DFT results

Task: estimate the TASK result for the B_C defect near the polar-face SiO₂/4H-SiC interface (1.3 Å from the SiO₂/4H-SiC(0001) Si-face interface (interface 1), on the 4H-SiC side) (remark: one site in one model; one charge is only metastable; includes a wider rearrangement of the stack; the same calculation in HSE06 missed its lab check).
Answer: transition level above valence band of 4H-SiC (+1/0) -1.73 eV